Relaxed structures from a DFT study of these cases:
- a Si dangling bond (backed by three C) with N in place of the Si near the interface of Al2O3 on 4H-SiC(0001)
- a Si dangling bond (backed by three C) near the interface of Al2O3 on 4H-SiC(0001)

They can include metastable forms and reference structures, such as a clean host or a free molecule. Learned potentials proposed many of the starting structures, and made any amorphous part.

A periodic cell (Al50C75H3NO81Si74, charge -1, net moment 1 μB), relaxed in HSE06:
284
Lattice="11.0974 0 0 -0.4268 11.0892 0 0.2194 0.2714 24.2736" pbc="T T T"
C 8.168 0.785 0.126
C 10.318 3.07 0.223
C 7.306 3.735 0.216
C 4.274 4.426 0.181
C 6.477 6.645 0.227
C 0.426 8.197 0.209
C 5.577 9.616 0.184
C 0.047 0.079 0.291
C 5.166 1.506 0.321
C 3.42 7.506 0.275
C 8.669 8.901 0.255
C 2.578 10.469 0.272
C 2.206 2.326 0.372
C 1.282 5.225 0.366
C 9.453 5.967 0.429
Si 6.476 0.253 0.812
Si 8.599 2.509 0.798
Si 4.73 6.181 0.773
Si 6.886 8.39 0.799
Si 0.451 1.829 0.889
Si 5.6 3.258 0.851
Si 7.724 5.437 0.909
Si 1.694 7.005 0.87
Si 3.911 9.2 0.906
Si 0.864 9.889 0.889
Si 8.991 10.669 0.864
Si 3.481 1.061 0.988
Si 2.627 4.044 1.006
Si 9.904 7.689 0.994
Si 10.699 4.729 1.058
C 6.464 0.284 2.727
C 8.596 2.509 2.726
C 4.729 6.216 2.704
C 6.9 8.428 2.713
C 3.466 1.049 2.828
C 0.486 1.793 2.781
C 5.598 3.258 2.751
C 2.612 4.015 2.848
C 7.728 5.46 2.79
C 1.742 6.958 2.772
C 9.874 7.696 2.844
C 3.882 9.197 2.775
C 0.907 9.916 2.777
C 9.016 10.656 2.759
C 10.714 4.729 2.885
Si 1.751 0.547 3.425
Si 9.865 1.29 3.401
Si 6.889 2.016 3.369
Si 3.908 2.78 3.439
Si 8.992 4.222 3.436
Si 6.012 4.987 3.39
Si 3.039 5.751 3.417
Si 8.153 7.193 3.413
Si 5.178 7.94 3.36
Si 2.18 8.682 3.415
Si 10.294 9.43 3.425
Si 7.31 10.149 3.386
Si 4.338 10.902 3.417
Si 0.907 3.501 3.469
Si 0.053 6.468 3.464
C 1.759 0.546 5.309
C 9.872 1.287 5.299
C 6.885 2.017 5.272
C 3.902 2.772 5.316
C 0.914 3.502 5.341
C 9.007 4.231 5.316
C 6.016 4.99 5.28
C 3.038 5.738 5.3
C 0.05 6.463 5.331
C 8.153 7.2 5.3
C 5.171 7.944 5.26
C 2.184 8.681 5.3
C 10.297 9.428 5.309
C 7.307 10.147 5.284
C 4.325 10.902 5.295
Si 6.457 0.292 5.921
Si 3.47 1.042 5.932
Si 0.484 1.775 5.947
Si 8.583 2.508 5.93
Si 5.617 3.262 5.918
Si 2.627 4.012 5.947
Si 7.726 5.473 5.924
Si 4.744 6.23 5.92
Si 1.758 6.958 5.949
Si 9.861 7.699 5.936
Si 6.868 8.424 5.929
Si 3.895 9.175 5.927
Si 0.91 9.908 5.943
Si 9.01 10.649 5.93
Si 10.719 4.734 5.951
C 6.448 0.286 7.803
C 3.47 1.048 7.808
C 0.495 1.775 7.827
C 8.586 2.502 7.813
C 5.629 3.265 7.795
C 2.638 4.015 7.83
C 10.723 4.732 7.829
C 7.739 5.473 7.796
C 4.735 6.24 7.787
C 1.75 6.95 7.81
C 9.86 7.702 7.808
C 6.859 8.414 7.817
C 3.888 9.182 7.802
C 0.912 9.903 7.822
C 9.007 10.644 7.813
Si 8.141 0.775 8.443
Si 5.183 1.541 8.423
Si 10.295 2.998 8.44
Si 7.332 3.763 8.448
Si 4.368 4.53 8.427
Si 9.437 5.981 8.444
Si 8.559 8.91 8.45
Si 10.726 11.128 8.442
Si 2.215 2.293 8.453
Si 1.342 5.24 8.46
Si 6.429 6.67 8.454
Si 3.444 7.467 8.498
Si 0.474 8.174 8.467
Si 5.581 9.645 8.467
Si 2.615 10.415 8.47
C 8.111 0.763 10.336
C 5.187 1.563 10.294
C 10.289 2.987 10.318
C 4.506 4.639 10.329
C 9.447 5.994 10.316
C 3.32 7.564 10.284
C 8.494 8.887 10.327
C 10.713 11.13 10.321
C 2.249 2.363 10.357
C 7.37 3.763 10.358
C 1.341 5.238 10.357
C 6.322 6.519 10.353
C 0.426 8.181 10.357
C 5.55 9.634 10.37
C 2.591 10.486 10.373
Si 0.509 1.789 10.895
Si 8.58 2.475 10.893
Si 5.675 3.273 10.906
Si 2.721 4.123 10.927
Si 10.711 4.733 10.936
Si 1.768 6.966 10.947
Si 3.823 9.143 10.937
Si 0.894 9.896 10.946
Si 8.969 10.625 10.902
Si 6.39 0.27 10.977
Si 3.494 1.111 10.962
Si 7.789 5.495 11.04
N 5.119 5.857 10.95
Si 9.822 7.721 10.959
Si 6.754 8.317 11.008
H 0.539 1.729 12.37
O 10.608 4.663 12.52
O 9.062 10.725 12.537
O 6.154 0.316 12.606
O 3.648 1.215 12.646
O 8.448 2.419 12.559
O 5.671 3.204 12.58
O 2.857 4.1 12.608
O 1.824 6.893 12.631
O 9.716 7.896 12.618
O 6.856 8.205 12.606
O 3.693 9.27 12.609
O 0.863 9.71 12.599
O 8.042 5.654 12.673
Al 4.207 10.837 13.447
Al 4.093 2.986 13.525
Al 8.103 7.411 13.548
Al 9.366 4.133 13.639
Al 2.035 8.512 13.628
Al 9.549 1.062 13.73
Al 10.138 9.448 13.669
Al 6.922 2.384 13.76
Al 2.558 5.467 13.897
O 10.321 2.631 14.129
O 10.429 11.123 14.424
O 7.951 1.036 14.602
O 5.172 2.032 14.645
O 7.761 3.776 14.597
O 8.679 8.905 14.61
O 2.711 10.157 14.607
O 3.95 4.439 14.722
O 2.884 7.111 14.72
O 0.478 8.824 14.77
O 1.977 1.628 14.921
O 1.283 4.545 14.944
Al 1.046 11.005 14.865
Al 0.698 2.793 15.049
O 9.781 5.231 15.053
O 7.636 6.815 15.244
O 5.11 10.543 15.158
Al 7.977 5.14 15.72
Al 6.679 11.201 15.781
Al 0.163 5.484 15.961
Al 3.794 9.643 16.067
Al 4.741 1.369 16.213
Al 8.145 8.386 16.212
Al 4.442 4.395 16.405
Al 2.836 7.176 16.471
O 10.939 2.404 16.641
O 0.968 6.903 16.599
Al 0.367 8.629 16.586
O 0.557 10.66 16.636
O 6.224 4.384 16.769
O 4.521 8.033 16.825
O 6.393 1.388 16.903
O 2.298 8.892 16.859
O 7.354 10.021 16.893
O 3.45 11.142 17.047
O 4.045 2.772 17.117
O 9.699 8.462 17.153
O 8.889 5.074 17.321
O 3.252 5.547 17.262
Al 0.217 0.946 17.544
O 0.353 4.713 17.628
Al 6.839 2.954 17.693
O 7.284 7.457 17.715
Al 10.035 3.582 17.752
Al 1.9 10.444 17.866
O 8.52 2.643 18.095
Al 5.621 7.795 18.199
O 1.818 1.102 18.386
Al 1.886 5.166 18.408
Al 8.633 6.484 18.357
Al 3.271 2.098 18.549
O 9.64 11.246 18.538
O 0.573 9.064 18.639
Al 7.126 10.323 18.68
O 5.546 9.491 18.895
Al 9.894 9.064 18.974
O 10.616 2.644 19.25
O 2.378 3.548 19.192
Al 9.143 1.477 19.4
O 6.156 3.465 19.366
O 9.81 7.24 19.422
O 2.687 10 19.359
O 4.591 1.191 19.486
O 5.357 6.467 19.515
O 7.366 0.819 19.555
O 8.192 9.313 19.614
O 1.696 6.428 19.684
Al 4.301 10.472 19.673
O 8.126 5.519 19.765
Al 1.777 8.419 19.842
Al 6.469 5.122 19.944
Al 1.012 2.834 20.106
Al 5.912 2.053 20.454
O 3.376 8.126 20.611
Al 9.423 6.291 20.924
O 10.205 9.702 20.968
O 1.51 1.369 21.054
Al 4.425 6.891 21.061
O 9.609 1.16 21.204
O 0.688 4.172 21.198
Al 1.504 5.807 21.426
Al 8.515 9.191 21.413
O 4.507 10.322 21.439
Al 11.145 0.267 21.501
O 1.367 9.077 21.529
O 4.418 2.554 21.616
O 3.424 5.47 21.608
O 11.018 6.84 21.732
O 8.276 7.401 21.711
O 7.2 2.341 21.793
O 6.447 5.149 21.782
O 5.726 7.874 21.858
O 9.247 4.694 22.015
Al 3.024 9.328 22.045
O 7.262 10.358 21.971
Al 2.981 1.443 22.133
Al 8.252 0.942 22.385
Al 7.656 3.958 22.524
Al -0.014 8.524 22.534
Al 5.746 9.592 22.494
Al 3.938 4.063 22.627
Al 6.884 6.785 22.574
Al 10.842 4.213 22.739
O 2.752 10.961 23.043
O 3.531 8.054 23.137
O 9.353 9.137 23.131
O 0.373 0.339 23.152
O 2.605 2.813 23.191
O 1.226 5.263 23.226
H 5.361 1.772 23.501
H 9.725 6.286 23.615

A periodic cell (Al50C75H3NO81Si74, charge -2), relaxed in HSE06:
284
Lattice="11.0974 0 0 -0.4268 11.0892 0 0.2194 0.2714 24.2736" pbc="T T T"
C 8.169 0.784 0.125
C 10.32 3.07 0.221
C 7.307 3.735 0.214
C 4.275 4.427 0.179
C 6.479 6.645 0.225
C 0.426 8.197 0.208
C 5.577 9.615 0.183
C 0.047 0.079 0.29
C 5.168 1.505 0.319
C 3.421 7.507 0.274
C 8.669 8.9 0.256
C 2.578 10.469 0.27
C 2.207 2.326 0.371
C 1.284 5.226 0.365
C 9.454 5.967 0.426
Si 6.477 0.252 0.815
Si 8.601 2.508 0.799
Si 4.731 6.182 0.775
Si 6.886 8.39 0.802
Si 0.453 1.828 0.89
Si 5.601 3.258 0.852
Si 7.725 5.438 0.91
Si 1.695 7.006 0.873
Si 3.912 9.2 0.908
Si 0.865 9.889 0.891
Si 8.992 10.668 0.867
Si 3.483 1.061 0.989
Si 2.628 4.044 1.006
Si 9.905 7.689 0.997
Si 10.701 4.729 1.058
C 6.466 0.284 2.726
C 8.599 2.509 2.722
C 5.601 3.258 2.748
C 4.731 6.216 2.702
C 6.902 8.428 2.714
C 3.468 1.049 2.826
C 0.489 1.793 2.778
C 2.614 4.016 2.845
C 7.73 5.461 2.787
C 1.744 6.96 2.771
C 9.876 7.697 2.844
C 3.884 9.198 2.775
C 0.909 9.916 2.776
C 9.017 10.654 2.759
C 10.716 4.73 2.881
Si 1.755 0.548 3.429
Si 9.868 1.289 3.403
Si 6.891 2.015 3.372
Si 3.91 2.781 3.442
Si 8.995 4.223 3.438
Si 6.015 4.987 3.393
Si 3.042 5.752 3.421
Si 8.155 7.194 3.418
Si 5.18 7.941 3.365
Si 2.183 8.683 3.42
Si 10.297 9.43 3.43
Si 7.311 10.149 3.393
Si 4.34 10.903 3.422
Si 0.908 3.501 3.469
Si 0.055 6.469 3.468
C 1.765 0.548 5.31
C 9.877 1.284 5.294
C 6.888 2.016 5.268
C 3.906 2.773 5.313
C 0.915 3.501 5.336
C 9.01 4.231 5.311
C 6.02 4.991 5.276
C 3.042 5.739 5.298
C 0.053 6.463 5.331
C 8.156 7.201 5.3
C 5.174 7.946 5.261
C 2.188 8.682 5.301
C 10.301 9.428 5.31
C 7.308 10.147 5.289
C 4.328 10.904 5.296
Si 6.458 0.295 5.932
Si 3.478 1.046 5.943
Si 0.487 1.774 5.95
Si 8.587 2.506 5.929
Si 5.622 3.264 5.923
Si 2.628 4.012 5.947
Si 7.728 5.474 5.93
Si 4.749 6.23 5.929
Si 9.865 7.699 5.944
Si 6.869 8.423 5.943
Si 3.9 9.177 5.936
Si 0.915 9.91 5.949
Si 9.012 10.648 5.935
Si 10.721 4.734 5.954
Si 1.762 6.959 5.955
C 6.449 0.292 7.81
C 3.48 1.056 7.815
C 0.498 1.774 7.824
C 8.593 2.499 7.802
C 5.634 3.275 7.787
C 2.633 4.014 7.819
C 10.725 4.732 7.826
C 7.742 5.476 7.791
C 4.739 6.243 7.786
C 1.754 6.952 7.811
C 9.864 7.703 7.811
C 6.859 8.411 7.828
C 3.894 9.187 7.805
C 0.918 9.906 7.824
C 9.009 10.642 7.814
Si 8.143 0.776 8.445
Si 10.298 2.999 8.44
Si 7.34 3.764 8.441
Si 4.359 4.532 8.43
Si 10.728 11.129 8.445
Si 5.194 1.562 8.458
Si 2.218 2.297 8.455
Si 1.344 5.242 8.463
Si 9.44 5.98 8.455
Si 6.427 6.661 8.485
Si 3.45 7.47 8.514
Si 0.48 8.177 8.475
Si 8.558 8.906 8.457
Si 5.584 9.65 8.482
Si 2.624 10.422 8.479
C 8.117 0.76 10.334
C 5.215 1.612 10.321
C 10.296 2.987 10.316
C 7.413 3.764 10.325
C 4.425 4.614 10.284
C 9.468 5.994 10.322
C 3.304 7.594 10.283
C 8.486 8.881 10.331
C 10.711 11.132 10.321
C 2.243 2.371 10.355
C 1.328 5.249 10.355
C 6.358 6.493 10.367
C 0.424 8.195 10.363
C 5.55 9.648 10.384
C 2.597 10.514 10.379
Si 0.513 1.791 10.891
Si 8.583 2.473 10.878
Si 5.698 3.478 10.942
Si 2.711 4.139 10.908
Si 10.717 4.738 10.934
Si 1.771 6.976 10.938
Si 3.819 9.157 10.932
Si 0.901 9.911 10.944
Si 8.964 10.619 10.897
Si 6.381 0.301 10.978
Si 3.524 1.147 10.954
Si 7.79 5.487 11.025
Si 9.821 7.72 10.955
Si 6.728 8.291 11.008
N 5.377 5.531 11.075
H 0.537 1.725 12.369
O 10.632 4.651 12.521
O 9.062 10.723 12.535
O 6.161 0.332 12.62
O 8.451 2.42 12.551
O 5.679 3.205 12.603
O 2.856 4.11 12.598
O 1.821 6.902 12.63
O 9.717 7.899 12.619
O 6.853 8.189 12.61
O 3.683 9.286 12.613
O 0.863 9.731 12.604
O 3.644 1.232 12.652
O 8.081 5.628 12.675
Al 4.202 10.861 13.438
Al 4.104 2.998 13.507
Al 8.107 7.396 13.536
Al 9.348 4.146 13.608
Al 2.046 8.522 13.609
Al 9.54 1.071 13.718
Al 6.914 2.376 13.74
Al 10.123 9.454 13.657
Al 2.559 5.471 13.874
O 10.307 2.638 14.129
O 10.406 11.123 14.434
O 7.948 1.037 14.603
O 7.757 3.765 14.602
O 8.675 8.9 14.608
O 2.707 10.16 14.616
O 5.157 2.031 14.652
O 3.942 4.442 14.719
O 2.885 7.115 14.716
O 0.476 8.838 14.764
O 1.951 1.608 14.94
O 1.284 4.54 14.94
Al 1.028 10.986 14.85
Al 0.687 2.79 15.038
O 9.777 5.233 15.045
O 7.634 6.812 15.245
O 5.099 10.553 15.171
Al 7.985 5.135 15.703
Al 6.674 11.204 15.778
Al 0.162 5.48 15.945
Al 3.782 9.644 16.063
Al 4.733 1.357 16.208
Al 8.14 8.381 16.203
Al 4.431 4.386 16.396
Al 2.83 7.171 16.463
O 10.928 2.406 16.643
O 0.959 6.902 16.588
Al 0.36 8.627 16.57
O 0.547 10.644 16.637
O 6.205 4.383 16.778
O 4.515 8.033 16.826
O 6.384 1.383 16.911
O 2.291 8.885 16.866
O 7.35 10.02 16.891
O 4.034 2.764 17.114
O 3.441 11.137 17.061
O 9.694 8.458 17.152
O 8.879 5.069 17.316
O 3.243 5.545 17.261
Al 0.208 0.936 17.521
O 0.344 4.716 17.624
Al 6.829 2.954 17.683
Al 10.026 3.582 17.747
O 7.279 7.458 17.716
Al 1.888 10.436 17.868
O 8.509 2.642 18.093
Al 5.616 7.794 18.194
Al 8.626 6.478 18.349
O 1.8 1.096 18.385
Al 1.877 5.162 18.401
Al 3.259 2.087 18.539
O 9.631 11.255 18.532
O 0.567 9.06 18.648
Al 7.123 10.324 18.675
O 5.544 9.489 18.896
Al 9.889 9.053 18.967
O 2.368 3.542 19.186
O 10.597 2.662 19.261
Al 9.137 1.483 19.396
O 6.152 3.462 19.367
O 9.804 7.234 19.417
O 2.679 9.999 19.365
O 4.581 1.189 19.489
O 5.354 6.465 19.515
O 7.359 0.817 19.559
O 8.192 9.315 19.612
O 1.692 6.422 19.682
Al 4.295 10.472 19.668
O 8.121 5.516 19.762
Al 1.773 8.415 19.842
Al 6.465 5.118 19.94
Al 1.003 2.832 20.101
Al 5.911 2.048 20.45
O 3.373 8.121 20.609
Al 9.419 6.287 20.92
O 10.204 9.699 20.971
O 1.504 1.369 21.053
Al 4.425 6.888 21.06
O 9.605 1.156 21.203
O 0.69 4.169 21.2
Al 1.503 5.804 21.424
Al 8.514 9.19 21.412
O 4.506 10.317 21.436
Al 11.141 0.266 21.5
O 1.365 9.071 21.532
O 4.417 2.552 21.617
O 3.424 5.467 21.607
O 11.014 6.838 21.728
O 8.274 7.4 21.706
O 7.199 2.339 21.793
O 6.447 5.147 21.78
O 5.725 7.871 21.856
O 9.246 4.692 22.011
Al 3.023 9.327 22.044
O 7.26 10.355 21.971
Al 2.978 1.444 22.131
Al 8.251 0.94 22.385
Al 7.655 3.956 22.523
Al -0.017 8.522 22.535
Al 5.744 9.59 22.495
Al 3.938 4.061 22.627
Al 6.884 6.783 22.573
Al 10.842 4.215 22.739
O 2.751 10.961 23.04
O 3.534 8.055 23.135
O 9.35 9.133 23.131
O 0.37 0.335 23.15
O 2.604 2.814 23.189
O 1.226 5.267 23.224
H 5.363 1.77 23.5
H 9.726 6.288 23.612

A periodic cell (Al50C75H3NO81Si74, charge -2), relaxed in HSE06:
284
Lattice="11.0974 0 0 -0.4268 11.0892 0 0.2194 0.2714 24.2736" pbc="T T T"
C 8.165 0.784 0.125
C 10.316 3.07 0.222
C 7.303 3.735 0.215
C 4.271 4.427 0.181
C 6.475 6.646 0.225
C 0.424 8.197 0.208
C 5.574 9.616 0.186
C 0.045 0.078 0.29
C 5.163 1.506 0.322
C 3.419 7.507 0.278
C 8.666 8.9 0.257
C 2.576 10.469 0.274
C 2.205 2.325 0.374
C 1.281 5.226 0.367
C 9.45 5.968 0.426
Si 6.473 0.253 0.818
Si 8.595 2.508 0.8
Si 4.728 6.181 0.777
Si 6.883 8.39 0.804
Si 0.449 1.827 0.89
Si 5.597 3.258 0.856
Si 7.721 5.438 0.911
Si 1.692 7.005 0.875
Si 3.909 9.2 0.913
Si 0.863 9.888 0.894
Si 8.989 10.668 0.866
Si 3.479 1.06 0.994
Si 2.625 4.044 1.009
Si 9.902 7.689 0.997
Si 10.697 4.73 1.058
C 6.458 0.285 2.731
C 8.589 2.508 2.724
C 4.727 6.214 2.705
C 6.897 8.428 2.716
C 3.464 1.045 2.834
C 0.482 1.79 2.778
C 5.593 3.258 2.753
C 2.609 4.013 2.848
C 7.723 5.46 2.788
C 1.741 6.957 2.774
C 9.872 7.696 2.844
C 3.88 9.195 2.781
C 0.906 9.913 2.78
C 9.014 10.655 2.758
C 10.71 4.729 2.881
Si 1.748 0.545 3.432
Si 9.86 1.291 3.405
Si 6.881 2.017 3.38
Si 3.904 2.777 3.449
Si 8.987 4.222 3.437
Si 6.009 4.985 3.398
Si 3.038 5.748 3.425
Si 8.151 7.193 3.419
Si 5.176 7.938 3.37
Si 2.179 8.679 3.425
Si 10.291 9.429 3.431
Si 7.307 10.152 3.391
Si 4.335 10.897 3.432
Si 0.901 3.499 3.468
Si 0.051 6.467 3.47
C 1.754 0.543 5.313
C 9.864 1.291 5.296
C 6.871 2.021 5.282
C 3.895 2.765 5.322
C 0.905 3.498 5.332
C 8.998 4.231 5.307
C 6.013 4.986 5.282
C 3.039 5.731 5.304
C 0.049 6.46 5.334
C 8.151 7.201 5.299
C 5.172 7.939 5.266
C 2.183 8.673 5.309
C 10.294 9.428 5.311
C 7.304 10.156 5.28
C 4.319 10.89 5.314
Si 6.452 0.294 5.936
Si 3.465 1.036 5.949
Si 8.572 2.514 5.938
Si 5.603 3.269 5.942
Si 10.708 4.729 5.95
Si 7.722 5.474 5.934
Si 4.749 6.222 5.937
Si 9.859 7.697 5.946
Si 6.871 8.435 5.935
Si 0.906 9.904 5.95
Si 9.007 10.655 5.934
Si 0.476 1.774 5.95
Si 2.614 4.003 5.951
Si 1.759 6.948 5.96
Si 3.894 9.155 5.95
C 6.439 0.294 7.815
C 3.466 1.033 7.824
C 0.485 1.772 7.822
C 8.566 2.513 7.816
C 5.601 3.279 7.823
C 2.617 4.001 7.817
C 10.705 4.725 7.814
C 7.737 5.476 7.788
C 4.769 6.226 7.795
C 1.761 6.934 7.825
C 9.864 7.7 7.812
C 6.87 8.443 7.798
C 3.888 9.145 7.842
C 0.915 9.894 7.824
C 9.01 10.656 7.809
Si 8.139 0.785 8.449
Si 5.175 1.555 8.446
Si 10.28 2.996 8.439
Si 10.73 11.127 8.444
Si 2.2 2.279 8.471
Si 7.311 3.79 8.465
Si 4.324 4.541 8.469
Si 1.316 5.209 8.454
Si 9.428 5.98 8.462
Si 6.484 6.71 8.519
Si 3.485 7.39 8.494
Si 0.482 8.16 8.472
Si 8.571 8.922 8.461
Si 5.599 9.645 8.481
Si 2.623 10.389 8.475
C 8.12 0.786 10.34
C 5.175 1.623 10.312
C 10.269 2.971 10.313
C 1.292 5.171 10.329
C 9.502 5.989 10.324
C 6.653 6.754 10.277
C 8.608 8.97 10.326
C 10.753 11.121 10.319
C 2.21 2.283 10.372
C 7.347 3.817 10.368
C 4.289 4.66 10.351
C 3.491 7.233 10.386
C 0.504 8.148 10.359
C 5.601 9.653 10.379
C 2.655 10.362 10.373
Si 0.493 1.767 10.897
Si 8.548 2.511 10.888
Si 5.617 3.411 10.915
Si 10.698 4.713 10.926
Si 9.874 7.725 10.949
Si 0.929 9.865 10.944
Si 9.017 10.666 10.899
Si 6.393 0.309 10.977
Si 3.502 1.062 10.959
Si 2.65 4.084 10.954
Si 7.789 5.591 11.009
Si 1.782 6.841 10.973
Si 6.894 8.374 10.98
Si 3.936 9.02 10.969
N 3.914 5.939 11.12
H 0.485 1.712 12.375
O 10.625 4.638 12.514
O 9.091 10.761 12.538
O 6.165 0.341 12.612
O 3.648 1.145 12.645
O 8.432 2.455 12.559
O 5.631 3.245 12.59
O 2.752 3.958 12.643
O 9.764 7.916 12.614
O 6.948 8.303 12.595
O 3.746 9.2 12.627
O 0.894 9.713 12.602
O 8.079 5.684 12.674
O 1.764 6.867 12.653
Al 4.229 10.806 13.433
Al 4.054 2.949 13.519
Al 8.135 7.429 13.525
Al 9.344 4.156 13.605
Al 2.029 8.487 13.628
Al 9.557 1.081 13.731
Al 6.906 2.404 13.74
Al 10.151 9.467 13.655
Al 2.583 5.454 13.822
O 10.306 2.65 14.142
O 10.444 11.138 14.431
O 7.953 1.055 14.6
O 5.161 2.027 14.641
O 7.746 3.794 14.596
O 8.715 8.919 14.615
O 2.727 10.143 14.597
O 3.951 4.44 14.696
O 2.893 7.108 14.701
O 0.489 8.83 14.767
Al 1.065 11.004 14.844
O 1.992 1.629 14.917
O 1.296 4.545 14.937
Al 0.708 2.801 15.023
O 9.782 5.247 15.04
O 7.646 6.841 15.241
O 5.122 10.532 15.154
Al 7.996 5.164 15.693
Al 6.683 11.209 15.768
Al 0.175 5.486 15.931
Al 3.801 9.634 16.054
Al 4.736 1.367 16.205
Al 8.158 8.396 16.199
Al 4.43 4.39 16.378
Al 2.838 7.166 16.448
O 10.955 2.406 16.637
O 0.97 6.904 16.589
Al 0.373 8.63 16.572
O 0.573 10.654 16.627
O 6.199 4.389 16.775
O 4.527 8.027 16.817
O 6.387 1.389 16.9
O 2.306 8.883 16.858
O 7.361 10.03 16.887
O 3.457 11.133 17.042
O 4.032 2.768 17.106
O 9.707 8.469 17.154
O 8.875 5.071 17.311
O 3.247 5.544 17.252
Al 0.227 0.938 17.52
O 0.343 4.723 17.616
Al 6.837 2.963 17.672
Al 10.035 3.582 17.733
O 7.291 7.465 17.717
Al 1.909 10.437 17.859
O 8.519 2.639 18.078
Al 5.625 7.793 18.188
Al 8.633 6.48 18.347
O 1.82 1.096 18.384
Al 1.878 5.171 18.391
Al 3.267 2.1 18.539
O 9.651 11.256 18.531
O 0.578 9.065 18.643
Al 7.128 10.324 18.67
O 5.55 9.489 18.892
Al 9.898 9.058 18.963
O 2.369 3.55 19.183
O 10.604 2.664 19.254
Al 9.146 1.483 19.388
O 6.162 3.463 19.362
O 9.809 7.238 19.416
O 2.694 9.994 19.356
O 4.589 1.192 19.482
O 5.359 6.466 19.512
O 7.367 0.819 19.552
O 8.2 9.323 19.61
O 1.694 6.425 19.679
Al 4.305 10.474 19.667
O 8.128 5.517 19.76
Al 1.78 8.417 19.839
Al 6.471 5.119 19.936
Al 1.006 2.838 20.1
Al 5.917 2.051 20.445
O 3.374 8.119 20.614
Al 9.422 6.291 20.918
O 10.208 9.7 20.975
O 1.506 1.373 21.053
Al 4.429 6.886 21.056
O 9.608 1.159 21.201
O 0.689 4.172 21.2
Al 1.504 5.807 21.422
Al 8.515 9.192 21.41
O 4.507 10.319 21.436
Al 11.143 0.269 21.498
O 1.369 9.075 21.528
O 4.417 2.553 21.615
O 3.425 5.467 21.607
O 11.016 6.84 21.728
O 8.274 7.402 21.704
O 7.199 2.34 21.791
O 6.449 5.149 21.777
O 5.725 7.873 21.856
O 9.246 4.695 22.013
Al 3.025 9.326 22.045
O 7.26 10.357 21.97
Al 2.98 1.443 22.132
Al 8.251 0.941 22.383
Al 7.654 3.958 22.523
Al -0.016 8.528 22.532
Al 5.744 9.591 22.496
Al 3.937 4.061 22.628
Al 6.884 6.785 22.573
Al 10.841 4.217 22.74
O 2.753 10.961 23.043
O 0.372 0.327 23.15
O 3.534 8.057 23.14
O 9.347 9.133 23.131
O 2.605 2.811 23.192
O 1.226 5.266 23.225
H 5.359 1.772 23.503
H 9.72 6.289 23.613
